DFT results

formula; functional; remark; breaking C–C bond length in the transition state [Å]; modulus of the imaginary harmonic frequency of the transition structure on a rigid slab [cm⁻¹]; net Bader charge of the adsorbate at the transition state [e]; ZPE correction to the forward barrier [eV]
surface reaction CHCCHCC_ads → CHCCH_ads + C2_ads over Mo(110); rev-vdW-DF2; the barrier may be too low, as DFT didn't follow the whole path; 2.06; 126; -2.78; -0.07